Computed values

Q: What does r2SCAN+rVV10 on r2SCAN geometries give for the recoil ejection of Si(OH) from the surface of Si(111), with one OH on each top Si atom (Si(OH) recoiling as a unit along the outward normal, bound to the surface by 3 Si–Si bonds, its Si initially 2.15 Å below the uppermost atom, 1.15 nm² supercell at 0 K) (remark: the same calculation in r2SCAN missed its lab check on differences between elements' cohesive energies)?
A: The frozen-atom removal energy (to take neutral Si(OH) far away with every atom frozen) is 6.33 eV.